Computed values

r2SCAN + SOC predicts that Na2CS3 (space group C2/c) has a spin-splitting energy ΔE (VB) of 0.00 meV, a valence-band spin-splitting constant of 0.00 eV Å, a CB spin splitting of 0.00 meV and a k-linear conduction-band spin-splitting coefficient of 0.00 eV Å.

r2SCAN+U predicts that K2ZnPu3O12 (space group P-1) has a formation energy of -2.25 eV atom⁻¹.